Calculated properties

Q: What does r²SCAN+rVV10 give for P-31m Ta2N(0001) on I41/amd ThSiO4(110) (remark: this method failed a lab check: work of separation)?
A: The ideal work of separation is 2.07 J/m^2.

Task: estimate the r²SCAN result for crystalline ZrAlN2 in contact with a-HfSiO4, with 7 O/nm² at the interface (remark: a learned potential made the glass).
Answer: metal work function after separation from the dielectric 5.297 eV

Task: estimate the r²SCAN+rVV10 result for a film of CsCl-type YbPd (110) on tetragonal CaO2 (001).
Answer: d_min (film–substrate) 2.06 Å and interface dipole potential 0.25 eV

Q: What does r²SCAN+rVV10 give for the Cu (111)/V-ended V2AlC (0001) (211 MAX structure) interface?
A: The ideal work of separation is 4.27 J/m^2, the work of adhesion (limited to the metal's work of cohesion) is 3.71 J/m^2, the equilibrium contact angle is 0 ° and the interfacial distance is 2.18 Å.